AlIn$_2$P$_2$Sb (space group Cm), Sn$_{\mathrm{Sb}}$, substitution level 1/5 by DFT-PBEsol (remark: doubtful) => net spin magnetization integrated over the cell 0.120 μ_B, maximum spin magnetic moment on a single atom 0.011 μ_B
Bi$_2$S$_3$O$_{12}$ (space group C2/c), Br$_{\mathrm{O}}$ (site 1 of 6), substitution level 1/24 by DFT-PBEsol => net spin magnetization integrated over the cell 1 μ_B, maximum spin magnetic moment on a single atom 0.347 μ_B